Simulation summary

Crystal & Space group & Method & Crystallographic density Dx [g/cm^3] & Mean nearest-neighbour distance [angstrom] & Unit-cell edge length a [angstrom] & c [angstrom] & Mean distance between the Pb site and its first-shell neighbors [angstrom] \\
\hline
hexagonal Au2Pb3 & P63/mmc, no. 194 & DFT (PBEsol) & 12.81 & 2.900 & 4.733 & 13.57 & 2.989 \\